Calculated properties

r2SCAN meta-GGA run on Al2NP (Pmc21), (110) surface, 15.1 Å film finished: electron affinity = 3.57 eV
HSE12 run on LiC2HO2 (P-1), (010) surface, 14.1 Å film finished: calculated band gap = 4.95 eV
r2SCAN meta-GGA run on orthorhombic Be3ZnS2Se2 (Cmm2), As incorporated on the S sublattice, 1 in 8 finished: net spin moment of the cell = 1 μB, largest spin moment on one atom = 0.256 μB
r2SCAN meta-GGA run on orthorhombic GaAlBAs3 (Imm2), (1 0 0) surface, 9.4 Å film finished: mean distance to the nearest neighbour = 2.262 Å, distance between the film's outermost nuclei = 8.275 Å, shortest distance between two atoms = 2.033 Å
HISS run on Nb3IrPt2 (P4/mmm), (110) surface, 6.0 Å film (remark: doubtful: it includes the strain energy of another functional's geometry) finished: surface energy = 2.92 J/m²
r²SCAN+D3(BJ) run on monoclinic WVS2Se2 (Pm), neutral vanadium-on-W antisite (site 2 of 2), 24-atom cell, from the pure elements finished: formation energy = -0.23 eV
r2SCAN meta-GGA run on monoclinic RbHgBr3 (C2/m) finished: formation energy = -1.25 eV per atom
MACE-MPA-0 (machine-learned potential) run on orthorhombic Sc2Pt5Zn (Pbam), (1 0 0) surface, 5.6 Å film finished: surface energy = 1.76 J/m²